When Pt3Ba2Si5 (Ibam) is calculated with DFT-PBE, the volume is 19.7 Å³/atom.